We ran r2SCAN+U on Ba2FeScO5 in P21/m and found that its enthalpy of formation is -3.0 eV atom⁻¹.
When As2TeSe2 in R-3m is calculated with r2SCAN + SOC (remark: The undoped crystal's own electrons and holes change the coefficient by 10 μV/K or more up to 10¹⁹ per cm³ at 600 K and up to 10²⁰ at 900 K, and the second set's often at heavier doping and lower temperature too. Those values, of which some even have their sign reversed, hang on the gap, and on giving electrons and holes the same relaxation time. r2SCAN usually makes a gap too narrow. HSE06 gives these bands a gap of 0.52 eV), the relaxation-time-normalized electrical conductivity of the undoped crystal parallel to the a axis at room temperature is 0.013 ×10¹⁸ per Ω m s, the relaxation-time-normalized electrical conductivity of the undoped crystal parallel to the a axis at 600 K is 0.72 ×10¹⁸ per Ω m s, the relaxation-time-normalized electrical conductivity of the undoped crystal parallel to the a axis at 900 K is 3.6 ×10¹⁸ per Ω m s, the undoped electrical conductivity over relaxation time along the c axis at room temperature is 0.0090 ×10¹⁸ per Ω m s, the undoped electrical conductivity over relaxation time along the c axis at 600 K is 0.45 ×10¹⁸ per Ω m s and the undoped electrical conductivity over relaxation time along the c axis at 900 K is 2.0 ×10¹⁸ per Ω m s.
We ran r2SCAN on CoNi8 in I4/mmm and found that its mean onsite force constant of the cobalt atoms is 161 N/m and its mean onsite force constant of the nickel atoms is 169 N/m.
We ran r2SCAN+rVV10 on Bi2ZnSr in I4/mmm (remark: has imaginary modes; without LO-TO splitting) and found that its top zone-centre optical mode is 166 cm⁻¹.
We ran r2SCAN + SOC on electrons as charge carriers in Cu2Ba2O3 in C2/m and found that its thermopower at 600 K for a doping level of 1e+18 cm⁻³ is -634 μV/K, its thermopower at 600 K for a doping level of 1e+19 cm⁻³ is -437 μV/K, its thermopower at 600 K for a doping level of 1e+20 cm⁻³ is -254 μV/K and its thermopower at 600 K for a doping level of 1e+21 cm⁻³ is -136 μV/K.
We ran r2SCAN on CuYSe2 in P3m1 and found that its refractive index for light polarized perpendicular to the c axis is 2.947 and its refractive index nc (E ∥ c) is 2.888.
When free holes in Al6C3N2 in R-3m is calculated with HSE06 + SOC, the thermopower at 600 K for a doping level of 1e+18 cm⁻³ is -231 μV/K, the thermopower at 600 K for a doping level of 1e+19 cm⁻³ is 60 μV/K, the thermopower at 600 K for a doping level of 1e+20 cm⁻³ is 290 μV/K and the thermopower at 600 K for a doping level of 1e+21 cm⁻³ is 101 μV/K.
When WSe2 in P-6m2 is calculated with r2SCAN+rVV10 and r2SCAN, the position of the strongest Raman peak is 254 cm⁻¹, the percent area of the most intense Raman band is 67, the Raman efficiency of the strongest peak is 2000 ×10⁻⁹ per cm per sr, the Raman efficiency (total) is 2900 ×10⁻⁹ per cm per sr and the average electronic dielectric constant is 11.15.
When electrons as charge carriers in TiK2Si6O15 in P-1 is calculated with r2SCAN + SOC (remark: The electrons are so heavy that they may hop rather than move in bands, which the calculation assumes), the maximum PF/τ at room temperature is 1.2 ×10¹⁰ W/(m K² s), the maximum PF/τ at 600 K is 0.95 ×10¹⁰ W/(m K² s) and the maximum PF/τ at 900 K is 0.84 ×10¹⁰ W/(m K² s).
When Cd3HgTe4 in P-43m is calculated with r2SCAN, the average electronic dielectric constant is 8.80, the mean static relative permittivity εs is 13.1, the mean polar phonon frequency is 15 meV and the average phonon energy ⟨ħω⟩ is 12 meV.
When NbAu3Te4 in P-43m (calculated at 300 K) is calculated with r2SCAN+rVV10, the lattice thermal conductivity κL is 2.8 W/(m K), the isotopically pure κph is 2.8 W/(m K), the lattice contribution to the thermal conductivity with 100 nm grains is 1.2 W/(m K), the lattice contribution to the thermal diffusivity is 2.1 mm²/s, the volumetric heat capacity at constant volume is 1.34 MJ/(m³ K) and the heat-capacity-weighted relative anharmonic linewidth (% of phonon frequency) is 2.7.
When holes in MgBeSn2P4 in I-4 is calculated with HSE06 + SOC, the maximum PF/τ at room temperature is 13 ×10¹⁰ W/(m K² s), the maximum PF/τ at 600 K is 43 ×10¹⁰ W/(m K² s) and the maximum PF/τ at 900 K is 76 ×10¹⁰ W/(m K² s).
When Th3P4 in I-43d is calculated with r2SCAN, the εs is 34.
When LaPdAs in P63/mmc is calculated with r2SCAN, the linear strain along a (%) per 1% increase in volume is 0.23 and the Δc/c (%) per 1% ΔV/V is 0.54.
We ran r2SCAN + SOC on free holes in GaInZnTe2Se2 in P1 and found that its thermopower at 900 K for a doping level of 1e+18 cm⁻³ is 677 μV/K, its thermopower at 900 K for a doping level of 1e+19 cm⁻³ is 480 μV/K, its thermopower at 900 K for a doping level of 1e+20 cm⁻³ is 290 μV/K and its thermopower at 900 K for a doping level of 1e+21 cm⁻³ is 131 μV/K.
When half-Heusler FeTiSb is calculated with r2SCAN, the mean coefficient of linear thermal expansion at 100 K is 6.0 ppm/K, the mean coefficient of linear thermal expansion at 200 K is 9.2 ppm/K, the mean coefficient of linear thermal expansion at room temperature is 10.0 ppm/K, the mean coefficient of linear thermal expansion at 400 K is 10.4 ppm/K, the mean coefficient of linear thermal expansion at 500 K is 10.5 ppm/K and the mean coefficient of linear thermal expansion at 700 K is 10.7 ppm/K.